Simulation summary

At the r2SCAN+rVV10 level, the bcc Mo(100)/cubic NaCl(100) interface shows a minimum interfacial distance of 2.76 angstrom and an interface dipole of 2.15 eV.
At the r2SCAN level, NaTa2Mo2C4F (space group P4/nmm, tetragonal) shows a theoretical density of 9.64 g/cc, an energy relative to competing phases of 205 meV atom⁻¹, an energy of cohesion of 6.68 eV per atom and a N(E_F) of 0.34 per eV per atom.
At the r2SCAN level, a (310) slab of Ti3WO (space group Pm-3m, cubic) shows a specific surface energy of 2.17 J/m².
At the r2SCAN+rVV10 with HSE06 band edges level, cubic CsF(100) on top of cubic CdTe(100) shows a valence band lineup (film measured from the substrate) of -3.70 eV and a conduction band lineup (film measured from the substrate) of 2.36 eV.
At the r2SCAN+rVV10 level, the rhombohedral Ga2O3(0001)/antifluorite Na2Te(111) interface shows a work of separation W_sep of 1.48 J/m², a minimum interfacial distance of 2.34 angstrom and an interface dipole of 2.51 eV.
According to r2SCAN+rVV10 with HSE06 band edges, bcc W(110)/orthorhombic AlGaN2(010) [wurtzite (10-10)], coincidence cell 2 (remark: this method failed a lab check: a barrier's change between two metals on one substrate) has an electron injection barrier of 1.83 eV and a hole injection barrier of 2.56 eV.
According to evGW0 from r2SCAN, La2ScAlO6 (space group I4/m, tetragonal) has a smallest direct gap from eigenvalue self-consistent GW0 of 5.69 eV.
According to r2SCAN+rVV10, the cubic LaSe(100)/hexagonal TiB2(10-12) interface has a work of separation W_sep of 2.44 J/m², a minimum interfacial distance of 2.69 angstrom and a Φ(film) − Φ(substrate) of -1.21 eV.
At the r2SCAN+rVV10 with HSE06 band edges level, cubic Lu2O3(100) on top of tetragonal PtS(101) shows a valence band lineup (film measured from the substrate) of -2.10 eV and a conduction band lineup (film measured from the substrate) of 2.05 eV.
At the r2SCAN with HSE06 band edges level, BAs(001) covered by C49-TiSi2 (remark: this method failed a lab check: a barrier's change between two contacts on one III–V crystal; this method failed a lab check: a barrier's change between two nitrides or other such compounds on Si or Ge) shows an electron injection barrier of 0.670 eV and a hole injection barrier of 1.09 eV.
At the r2SCAN+rVV10 level, the cubic Ar(110)/trigonal BaSb2O6(10-11) interface shows a work of separation W_sep of 0.0942 J/m², a minimum interfacial distance of 3.38 angstrom and an interface dipole of -0.205 eV.
According to r2SCAN+rVV10 with HSE06 band edges, antimonene monolayer/Ag(100) (remark: this method failed a lab check: a barrier's change between two contacts, against spectra) has an electron injection barrier of 0.647 eV and a hole injection barrier of 0.823 eV.
According to r2SCAN+rVV10 with HSE06 band edges, cubic ZnSe(110) on top of orthorhombic SrZrO3(001) has a valence band lineup (film measured from the substrate) of 2.64 eV and a conduction band lineup (film measured from the substrate) of -0.326 eV.
At the r2SCAN+rVV10 level, the Cu3Au-type PaIr3(100)/cubic BaZrO3(100) interface (remark: this method failed a lab check: work of separation) shows a work of separation W_sep of 2.54 J/m².
At the r2SCAN+rVV10 with HSE06 band edges level, cubic SrF2(110) on top of tetragonal CuBSe2(101) shows a valence band lineup (film measured from the substrate) of -4.61 eV and a conduction band lineup (film measured from the substrate) of 2.12 eV.
At the r2SCAN+rVV10 level, a bilayer with SnSe2 on top of HfSeS shows an adhesion energy of 13.1 meV/Å², a d_interlayer of 3.38 angstrom and an interface dipole of -0.0264 eV.
At the r2SCAN+rVV10 level, the cubic SrTe(100)/cubic Mg2Sn(110) interface shows a work of separation W_sep of 0.688 J/m², a minimum interfacial distance of 3.10 angstrom and an interface dipole of -1.35 eV.
According to r2SCAN+rVV10, the tetragonal ZrO2(100)/cubic BeSe(110) interface has a work of separation W_sep of 1.74 J/m², a minimum interfacial distance of 1.59 angstrom and an interface dipole of -2.56 eV.
According to HSE06 with spin–orbit coupling, the Ge1−xSnx (x = 0.09375)/Si0.09375Ge0.78125Sn0.125 heterojunction, coherently strained to (001)-oriented Ge has a conduction band lineup (second layer measured from the first layer) of 0.0358 eV, a valence band lineup (first layer measured from the second layer) of 0.0386 eV, a calculated band gap of the first layer of 0.459 eV and a calculated band gap of the second layer of 0.533 eV.
At the r2SCAN level, Co3CuSi8 (space group Pm-3m) shows a net magnetic moment μ of 0.00 Bohr magnetons per atom.
According to r2SCAN+rVV10, the bcc W(100)/cubic TiC(100) interface, coincidence cell 2 has a work of separation W_sep of 5.98 J/m², a minimum interfacial distance of 2.06 angstrom and a Φ(film) − Φ(substrate) of -0.270 eV.
According to r2SCAN+rVV10, Fm-3m Ir2P(110) on Fm-3m CaS(100), fit 2 has a minimum interfacial distance of 2.47 angstrom and an interface dipole of 1.72 eV.
At the r2SCAN+rVV10 level, a Rh(001) coating on KBr(110) (rock salt type) shows a vertical distance across the interface of 2.50 angstrom.
At the r2SCAN level, PbHfO4 (space group Pnc2) shows an atomic volume of 12.9 A^3/atom.